Calculated properties

| Crystal | Space group | System | Functional | Longest Li bond length in the first coordination shell [Å] | Strain along the (001) plane normal [%] |
|---|---|---|---|---|---|
| orthorhombic lithium arsenate (Li3AsO4) | Pmn2_1 | +0.5% biaxial strain in the (001) plane | PBE | 2.035 | -0.290 |